First-principles data

SnCdCs2Cl6 (Fm-3m) | HSE | formation energy from the elements: -1.55 eV atom⁻¹
NaK2I3 (I4/mmm) | SCAN (remark: doubtful: it includes the strain energy of another functional's geometry) | formation energy from the elements: -1.72 eV atom⁻¹
ZnSr2O3 (Immm) | DFT-LDA (remark: doubtful: it includes the strain energy of another functional's geometry) | formation energy from the elements: -2.48 eV atom⁻¹
Cd5MgS4Te2 (P1) | r²SCAN | formation energy from the elements: -0.84 eV atom⁻¹